{"compound": "Al2Cd", "space_group": "No. 139", "system": "(100) surface, 10.6-Å-thick slab", "method": "PW91", "DOS near E_F (about ±0.2 eV) [states/eV per atom]": 0.389}